Simulation summary

At the rev-vdW-DF2 level, HF adsorbed on the mixed aluminum/iridium-terminated (110) face of IrAl already covered with 11.7 fluorine atoms per square nanometer (cell cross-section 1.02 nm^2) (remark: the surface itself rearranges; the layer rearranges into a lower form than its reference; may include a further rebuilding of the surface) shows a smallest bond length between F of the adsorbate and Al of the surface of 1.99 angstrom and a F–H bond length in the adsorbate of 1.02 angstrom.
At the rev-vdW-DF2 level, atomic F adsorbed on Al/Cu-terminated η2-CuAl(001) (axes b < c < a) shows a smallest bond length between F of the adsorbate and Al of the surface of 1.69 angstrom.